r2SCAN meta-GGA gives double perovskite OsInSr$_{2}$O$_{6}$ an elastic constant (C11) of 246 GPa, an elastic constant (C12) of 131 GPa, an elastic constant (C13) of 123 GPa, an elastic constant (C22) of 243 GPa, an elastic constant (C23) of 103 GPa and an elastic constant (C33) of 269 GPa.

r2SCAN meta-GGA gives Al$_{4}$Y$_{3}$ (space group #71) an elastic constant (C11) of 76.4 GPa, an elastic constant (C12) of 51.4 GPa, an elastic constant (C13) of 44.1 GPa, an elastic constant (C22) of 158 GPa, an elastic constant (C23) of 33.4 GPa and an elastic constant (C33) of 157 GPa.

r2SCAN+rVV10 gives Sn4TeSe3 (space group Pm) an elastic constant (C44) of 28.5 GPa, an elastic constant (C55) of 32.7 GPa, an elastic constant (C66) of 29.5 GPa, an elastic constant (C15) of -16.2 GPa, an elastic constant (C25) of 19.3 GPa and an elastic constant (C35) of 0.9 GPa.

r2SCAN meta-GGA gives FeMn$_{3}$P$_{4}$ (space group #6) an elastic constant (C11) of 322 GPa, an elastic constant (C12) of 46.3 GPa, an elastic constant (C13) of 58.3 GPa, an elastic constant (C22) of 224 GPa, an elastic constant (C23) of 62.5 GPa and an elastic constant (C33) of 282 GPa.

r2SCAN meta-GGA gives AgPt$_{3}$La$_{4}$ (space group #25) an elastic constant (C11) of 101 GPa, an elastic constant (C12) of 60.9 GPa, an elastic constant (C13) of 64.8 GPa, an elastic constant (C22) of 99.7 GPa, an elastic constant (C23) of 76.8 GPa and an elastic constant (C33) of 101 GPa.

r2SCAN meta-GGA gives Al$_{4}$Ga$_{3}$AgSr$_{2}$ (space group #115) an elastic constant (C11) of 101 GPa, an elastic constant (C12) of 39.0 GPa, an elastic constant (C13) of 39.9 GPa, an elastic constant (C33) of 118 GPa, an elastic constant (C44) of 41.6 GPa and an elastic constant (C66) of 37.9 GPa.

r2SCAN meta-GGA predicts that Fe$_{2}$Tb$_{2}$Si$_{2}$C (space group #12) has an elastic constant (C11) of 218 GPa, an elastic constant (C12) of 43.1 GPa, an elastic constant (C13) of 36.5 GPa, an elastic constant (C22) of 240 GPa, an elastic constant (C23) of 85.9 GPa and an elastic constant (C33) of 193 GPa.

r2SCAN meta-GGA gives alpha-cristobalite BeF$_{2}$ (space group #92) an elastic constant (C11) of 36.6 GPa, an elastic constant (C12) of 6.4 GPa, an elastic constant (C13) of -5.6 GPa, an elastic constant (C33) of 24.7 GPa, an elastic constant (C44) of 38.8 GPa and an elastic constant (C66) of 16.2 GPa.

r2SCAN meta-GGA gives ScYLa$_{4}$ (space group #65) an elastic constant (C44) of 29.3 GPa, an elastic constant (C55) of 27.8 GPa and an elastic constant (C66) of 28.4 GPa.

r2SCAN meta-GGA predicts that Sb$_{2}$O$_{5}$ (space group #15) has an elastic constant (C44) of 158 GPa, an elastic constant (C55) of 68.0 GPa, an elastic constant (C66) of 82.9 GPa, an elastic constant (C15) of 5.4 GPa, an elastic constant (C25) of -15.5 GPa and an elastic constant (C35) of -24.3 GPa.

r2SCAN+U predicts that BaLaBiNiO6 (space group P1) has an elastic constant (C11) of 191 GPa, an elastic constant (C12) of 83.7 GPa, an elastic constant (C13) of 103 GPa, an elastic constant (C22) of 190 GPa, an elastic constant (C23) of 103 GPa and an elastic constant (C33) of 220 GPa.

r2SCAN+rVV10 gives C$_{17}$H$_{14}$N$_{2}$O (space group #2) an elastic constant (C11) of 18.8 GPa, an elastic constant (C12) of 9.8 GPa, an elastic constant (C13) of 11.2 GPa, an elastic constant (C22) of 18.0 GPa, an elastic constant (C23) of 10.8 GPa and an elastic constant (C33) of 14.1 GPa.

r2SCAN meta-GGA predicts that V6Al2Sn (space group C2/m) has an elastic constant (C44) of 87.0 GPa, an elastic constant (C55) of 61.9 GPa, an elastic constant (C66) of 97.9 GPa, an elastic constant (C15) of 6.7 GPa, an elastic constant (C25) of -1.0 GPa and an elastic constant (C35) of 8.2 GPa.

r2SCAN meta-GGA predicts that EuKPO$_{4}$ (space group #62) has an elastic constant (C11) of 130 GPa, an elastic constant (C12) of 42.3 GPa, an elastic constant (C13) of 40.2 GPa, an elastic constant (C22) of 122 GPa, an elastic constant (C23) of 45.0 GPa and an elastic constant (C33) of 125 GPa.

r2SCAN meta-GGA gives AgCu$_{5}$Pd$_{2}$ (space group #139) an elastic constant (C11) of 237 GPa, an elastic constant (C12) of 97.3 GPa, an elastic constant (C13) of 145 GPa, an elastic constant (C33) of 178 GPa, an elastic constant (C44) of 78.7 GPa and an elastic constant (C66) of 38.9 GPa.

r2SCAN meta-GGA gives ZnPt$_{6}$Ta (space group #123) an elastic constant (C11) of 353 GPa, an elastic constant (C12) of 197 GPa, an elastic constant (C13) of 210 GPa, an elastic constant (C33) of 343 GPa, an elastic constant (C44) of 119 GPa and an elastic constant (C66) of 118 GPa.